unsupported 8-cation-layer slab model of the (01-12) surface of α-Ga2O3 (corundum, R-3c), planes indexed using lattice constants 5.0, 5.0, 13.4 Å, after adsorption of 1 H2O on each face of the 27 Å² cell by one-shot HSE06 on r²SCAN+rVV10 orbitals and geometries (remark: not checked against measurements; sensitive to the arrangement of H) → ionization energy shift with respect to the bare film (referenced to the bulk band edge, average of both faces) -0.23 eV
N-doped amorphous In-Ga-O (one N_O, In:Ga = 1:5), O site, originally CN = 3 with r(O–Ga) = 1.85, 1.86 Å and r(O–In) = 2.18 Å by DD-PBE0 (remark: a learned potential made the glass; not checked against measurements, and a related check on crystals missed; one site in one model) → ΔE_rxn of O vacancy filling (½N2 reference, charge 0 → -1, EF = EC, negative when favored) -0.22 eV, ΔE_rxn of O vacancy filling (½N2 reference, charge +2 → -1, EF = EC, negative when favored) -2.99 eV
bare W(110) surface, HfCl4 adsorbed on a full inhibitor layer of 1,2-ethanedithiol (bound by ethanedithiol → C2H4* + 2 S* + H2; 2.0 per nm²), 1.48 nm² surface unit cell by rev-vdW-DF2//r²SCAN+rVV10 (remark: not checked against measurements; the inhibitors move aside, over an unknown barrier) → adsorption energy for molecular (undissociated) adsorption, negative if favourable -0.92 eV
bimolecular oxidative-addition reaction between Ru(CH2CHCHCH2)(CO)2(g) and SiH4(g) producing RuH(CH2CHCHCH2)(SiH3)(CO)2(g) by CCSD(T)//ωB97X-D3(BJ) (remark: the same calculation in ωB97M-V missed its lab check on activation energies; a far lower saddle may exist; its basis overbinds saddles with such heavy atoms, so the barrier is probably too low) → singlet TS enthalpy at 298 K with respect to the isolated reactants (step 2 of 2) -85.2 kJ/mol
phosphorus–ruthenium neutral-atom pair in isolation, lowest-lying state found, measured from the free-atom dissociation limit by scalar-relativistic r²SCAN (remark: not checked against measurements) → energy relative to the separated atoms at R = 0.2 Å 11792.7 eV, energy relative to the separated atoms at R = 0.25 Å 7223.6 eV, energy relative to the separated atoms at R = 0.3 Å 4751.0 eV, energy relative to the separated atoms at R = 0.35 Å 3309.7 eV, energy relative to the separated atoms at R = 0.4 Å 2348.0 eV, energy relative to the separated atoms at R = 0.45 Å 1674.5 eV
N_O in amorphous In-Ga-Zn-O (In:Ga:Zn = 2:1:1), on a fourfold-coordinated O site with In neighbors at 2.10, 2.17, 2.19 and 2.38 Å in the defect-free host by HSE06 (relaxed in HSE06) (remark: a learned potential made the glass; not checked against measurements, and a related check on crystals missed; one site in one model) → ΔE_rxn of O vacancy filling (½N2 reference, charge 0 → -1, EF = EC, negative when favored) -0.01 eV, ΔE_rxn of O vacancy filling (½N2 reference, charge +2 → -1, EF = EC, negative when favored) -0.79 eV
MnP-type NiSi(010) / about 5 Å of melt-quenched TaN / MnP-type NiSi(010) junction, lowest total energy among 3 small samples, stack order bottom → top, close-packed rows aligned parallel by DFT (PBEsol) (remark: the same calculation in r2SCAN missed its lab check; a learned potential made the glass; the film has reacted with the leads) → rigid-separation work at the weakest cleavage plane 3.63 J m⁻², relaxed work of separation at the weakest rigid cut 2.68 J m⁻², rigid work of separation (between the lower NiSi and the TaN) 3.79 J/m², rigid work of separation (between the TaN and the upper NiSi) 3.63 J/m²
atomic N adsorbed on bare monoclinic HfO2(001), coverage of 0.95 nm⁻² by r²SCAN+rVV10 (remark: not checked against measurements; the surface is metastable, as it has a lower form; a bond of the surface opens) → adsorption energy (negative if bound) -2.54 eV, binding energy relative to ½ N2 (negative = more stable than ½ N2) 2.25 eV
SiMe3Cl adsorbed on fluorinated bixbyite Y2O3(111), with 3.1 bridging F per nm², non-dissociative adsorption, θ = 0.52 nm⁻² by r²SCAN+rVV10 (remark: at best metastable, as a reacted form is lower in r2SCAN+rVV10) → deformation energy of the surface 0.09 eV, energy cost of distorting the adsorbate from its free geometry to its adsorbed geometry 0.06 eV, adsorbate-surface interaction energy relative to the deformed fragments -1.07 eV, non-local van der Waals contribution to the adsorption energy -0.34 eV
Br-loss channel forming RhBr2⁻ in DEA to gaseous RhBr3 by CCSD(T)//ωB97X-D3(BJ) (remark: not checked against measurements; a ground state's spin is unsure) → thermodynamic threshold (T = 0 K) -1.69 eV
gas-phase reaction NH3 + Si(OCH3)(OSiH3)3 → CH3OH + Si(NH2)(OSiH3)3, second reactant: a molecular model of a methoxy group; surface modeled: silica by transition-state theory with Eckart tunneling on PW6B95-D3(BJ)//ωB97X-D3(BJ) (remark: not checked against measurements) → log₁₀[k∞(100 °C)/(cm³ molec⁻¹ s⁻¹)] -33.1, log₁₀[k∞(200 °C)/(cm³ molec⁻¹ s⁻¹)] -29.3, log₁₀[k∞(300 °C)/(cm³ molec⁻¹ s⁻¹)] -26.8, log₁₀[k∞(400 °C)/(cm³ molec⁻¹ s⁻¹)] -24.9
bare TiN(100) slab, reaction [C2H3O2]* + MoO2Cl2 → Cl* + [C2H3O2]MoO2Cl* at a full inhibitor layer of acetic acid (bound by AcOH → C2H3O2* + ½ H2; 5.6 per nm²), 1.78 nm² surface unit cell by optB88-vdW//r²SCAN+rVV10 (remark: not checked against measurements; from a constrained structure, not a true saddle) → energy of the transition state with respect to the separated reactants 0.29 eV
ZrO2:Ce in the polar orthorhombic phase at 12.5% cation substitution, the dopants filling adjacent (100) cation planes in turn, σ = 0, Zr28Ce4O64 cell, lowest unconstrained +P → −P path found for 32 f.u. by HSE06 on r²SCAN+rVV10 geometries (remark: not checked against measurements) → ferroelectric switching barrier 22.2 meV per formula unit
N(CH3)2(ads) → CH3NCH2(ads) + H(ads) on Si-terminated NbSi2(10-12) by rev-vdW-DF2 (remark: this method missed its lab check) → activation energy from the adsorbed reactant 1.36 eV
reaction Mo(acac)3(g) + 9/4 Zn(C2H5)2(g) → Mo(s) + 9/4 Zn(g) + 9/4 CHCCCH(g) + 9/2 C2H4(g) + 6 CO(g) + 21/2 H2(g), acac: acetylacetonate by ωB97M-V with measured sublimation enthalpies (remark: this method missed its lab check) → reaction enthalpy at 298 K 21.59 eV
tetragonal BaTiO3 in P4mm, Zn interstitial defect (Zn_i) by HSE06 hybrid DFT (remark: the perfect host is probably unstable at 0 K; a lower state may be missing; a further charge may be stable; this method missed its lab check) → highest stable charge state 2 e, lowest thermodynamically stable charge state 0.00 e
gaseous HfCl2I⁻, singlet, anion of: dichloroiodohafnium by PBE0-D3(BJ)//ωB97X-D3(BJ) → triplet energy relative to the singlet (without ZPE) 0.11 eV
bare Ru(0001) surface, reaction HfCp(NMe2)3 → C11H22HfN3* + H* (by C-H scission; HfCp(NMe2)3 = (cyclopentadienyl)tris(dimethylamido)hafnium) at a full inhibitor layer of aniline (bound by aniline → C6H6N* + ½ H2; 1.9 per nm²), 10 Pa gas pressure, 1.57 nm² cell by transition-state theory on optB88-vdW//r²SCAN+rVV10 (remark: not checked against measurements; assumes that the H is carried off; with estimated vibrations) → log10 of the net turnover frequency in s⁻¹ at 150 °C, neglecting competing reactions -0.9, log10 of the net turnover frequency in s⁻¹ at 250 °C, neglecting competing reactions -2.1, log10 of the net turnover frequency in s⁻¹ at 350 °C, neglecting competing reactions -2.8
otherwise hydrogen-covered silicon (110) surface, reaction Si2H6(g) → SiH3* + SiH3* (dissociative adsorption; SiH3 goes to the Ge atom and SiH3 to the Si atom) at two bonded surface atoms (bare Si and bare Ge), surface cell area 1.25 nm² by HSE06-D3(BJ)//r²SCAN+rVV10 (remark: not checked against measurements) → ΔE_ads before reaction (negative if bound) -0.62 eV, reaction energy ΔE, separated reactants → product -2.48 eV
decomposition of CH3OH* into CH3O* and H* over Ni/Si-terminated NiSi(010) (lattice constants ordered b < a < c) by rev-vdW-DF2 (remark: this method missed its lab check) → activation energy from the adsorbed reactant 0.15 eV, apparent activation energy relative to the gas-phase reactant -0.71 eV
non-crystalline SiO2 with 4.1 surface OH groups per square nanometer, inhibitor layer of pyridine (bound by pyridine → pyridine*), 1.45 nm² surface unit cell by r²SCAN+rVV10 (remark: this method missed its lab check on layers' densities and losses; one patch of a glass that a learned potential made; the slab has a lower form; this layer may not form) → mean reaction energy of the molecules added between 0 and 0.7 per nm² -1.17 eV, mean reaction energy of the molecules added between 0.7 and 1.4 per nm² -0.90 eV
monoclinic InGaZnO4 in P2/m, Zn–vacancy complex (Zn_Ga–V_O), ordered cations, at the O site with nearest neighbours 2 Ga + 2 Zn (d_avg = 1.99 Å), spin moment 1 μB in the 0 charge state and 0 μB in the -1 charge state by HSE06 hybrid DFT (remark: one charge is never the lowest (negative U); from an extrapolated curve; such barriers missed their lab check, and real ones can be far lower) → Marcus barrier for electron capture in charge state 0 0.19 eV, activation barrier for capture of a hole at charge -1, Marcus model 0.75 eV
Ti_W-V_S defect pair in a free-standing 2H-WS2 monolayer by r²SCAN+rVV10 (remark: not checked against measurements) → formation energy when neutral (from hcp Ti, bcc W and α-S) 2.41 eV
rock salt AlN with In on 50% of the cation sites, stress-free, one quasi-random Al24In24N48 cell by r²SCAN+rVV10 (remark: this method missed its lab check) → total energy difference with respect to the wurtzite phase 521.4 meV per formula unit
reaction Ti(N(CH3)2)Cl2* → TiCl2* + N(CH3)2* on Si/Ti-terminated C54-TiSi2(131) (axes a < b < c) by harmonic transition-state theory on rev-vdW-DF2 (remark: this method missed its lab check on barriers) → log10 of the forward rate constant in s⁻¹ at 200 °C -0.6, log10 of the forward rate constant in s⁻¹ at 300 °C 1.6, log10 of the forward rate constant in s⁻¹ at 400 °C 3.1, log10 of the site-normalized backward rate constant in s⁻¹ at unit coverages, 300 °C 2.6
gas-phase ion-pair formation e⁻ + RuCpMe(CO)2 → RuCp(CO)2⁺ + CH3⁻ + e⁻ by ωB97M-V//ωB97X-D3(BJ) (remark: not checked against measurements) → thermodynamic threshold (T = 0 K) 9.06 eV
the reaction ZnF2* → ZnF* + F* on Ir(111) by harmonic transition-state theory on optB88-vdW//rev-vdW-DF2 (remark: the same calculation in rev-vdW-DF2 missed its lab check on barriers) → log10 of the forward rate constant in s⁻¹ at 200 °C 10.5, log10 of the forward rate constant in s⁻¹ at 300 °C 10.8, log10 of the forward rate constant in s⁻¹ at 400 °C 11.0, log10 of the site-normalized backward rate constant in s⁻¹ at unit coverages, 300 °C 11.2, log10 of the probability of reaction per surface impingement from the gas at 300 °C 0.0
bromine–zirconium neutral-atom pair in isolation, lowest electronic state found, unrestricted calculation by scalar-relativistic CCSD(T) (remark: unlike r2SCAN's) → twice the total spin projection (2S_z) at 0.45 Å 1, twice the total spin projection (2S_z) at 1.4 Å 1
SiGe (F-43m) with Tl on 3.12% of the Ge sites (7.3×10²⁰ cm⁻³), ordered alloy, periodic array of neutral dopants, at the undoped r2SCAN lattice, no spin-orbit coupling by LAK on r²SCAN geometries (remark: not checked against measurements) → dopant-induced energy shift of the lowest-lying state split from the valence-band edge -0.724 eV, spectral weight carried by the lowest component of the split valence band maximum 13 %, energy shift upon doping of the second-lowest component of the split valence band maximum 0.211 eV, spectral weight (SW) of the second lowest of the levels split from the top of the valence band 85 %
decomposition of adsorbed CoH(PF3)2 to adsorbed CoH(PF3) and adsorbed PF3 on the Co(0001) surface by rev-vdW-DF2 (remark: an earlier saddle may be higher; the saddle is mainly another motion than the bond's breaking) → Co-F bond length in the transition state (breaking bond) 2.15 Å, ν‡ (magnitude of the imaginary frequency, fixed slab) 20 cm^-1, transition-state net Bader charge of the adsorbate -0.40 e, zero-point vibrational energy correction to the forward reaction barrier -0.07 eV
aqueous HF + Si(OH)2(NH2)(N(SiH3)2) reaction that gives SiF(OH)2(NH2) + SiH3(NHSiH3), solutes in molecular (undissociated) form, 1 M in pure water, implicit solvation only by DLPNO-CCSD(T)/CBS//B3LYP-D4 plus ωB97M-V/SMD solvation (remark: checked against only a few measurements; the continuum hydrates HF too weakly) → Gibbs free energy of reaction at 25 °C -78.2 kJ/mol
Ru substituting for Al at the Σ3 (112)[1-10] symmetric tilt grain boundary in CsCl-type RuAl, 2.29 at/nm² of solute by LAK + Landauer transport (remark: the same calculation in r2SCAN missed its lab check on pure metals' clean boundaries; may not be converged) → solute contribution to the specific grain boundary resistance 0.504 fΩ m², RA 1.20 fΩ m², mean probability of electron backscattering at the interface 62.1 %, Landauer G/A 0.5171 ×10¹⁵ S/m²